With HSE06, we obtain for Ca<sub>2</sub>BN<sub>2</sub>H in R-3m, #166 a calculated band gap of 4.23 eV.